Simulation summary

Formula  Symmetry  Case  Method  Remark  Result
MoAu3  Pmmn  -  EAM (force field)  -  bulk modulus 155 GPa
Zn2Cd2S2SeTe  Aem2, #39  -  PBE0  -  theoretical band gap 2.34 eV
PbHfS3  R3c, #161  -1.6% biaxial strain in the (0001) plane  GLLB-SC  -  mean electron effective mass 0.45 electron masses
CoAuAgSn2  P3m1  spins ferromagnetic  LDA  -  density of states within about 0.4 eV of the Fermi level 0.465 states/eV per atom; largest spin moment on one atom 0.000 μB
Na3Ag3As2  R-3m, #166  -  PBEsol  -  formation energy -0.25 eV per atom
ZrVN2  P3m1, #156  -  PET-OMat-S (machine-learned potential)  without LO-TO splitting  highest zone-center phonon frequency 546 cm⁻¹
BaSbAs  P21/m, #11  +0.5% uniaxial strain along [001]  r2SCAN  doubtful  density of states within about 0.2 eV of the Fermi level 0.292 states/eV per atom
CdGe3C2  P3m1, #156  -  r2SCAN  -  density of states within about 0.2 eV of the Fermi level 0.286 states/eV per atom